First-principles data

HSE06 hybrid DFT predicts that CaZr2Ru2 (space group I4/mmm) has a theoretical bandgap energy of 0.00 eV.
HSE06 hybrid DFT predicts that AuZn5 (space group P-62m) (external pressure of 7.5 GPa) has a theoretical bandgap energy of 0.00 eV.
DFT (PBEsol) predicts that CrRh4CuGa2 (space group P4/mmm) (external pressure of 10 GPa) has a theoretical bandgap energy of 0.00 eV.
DSH+SOC predicts that Ba2La2O2SeS2 (space group C2/m) has a theoretical bandgap energy of 3.69 eV.
optB88-vdW gives Ti2Pt2S3Se5 (space group Pm) (+1.5% strain applied along the [001] axis) a theoretical bandgap energy of 0.00 eV.
HISS predicts that CuTaSn (space group P6_3/mmc) has a theoretical bandgap energy of 0.00 eV.
HSE06 hybrid DFT gives NaBrF2 (space group P6_3/mmc) (-1.5% strain along [0001], no Poisson relaxation) a theoretical bandgap energy of 3.24 eV.
optB88-vdW gives Sb2Al3N5 (space group I-4m2) (at 3 GPa) a theoretical bandgap energy of 0.00 eV.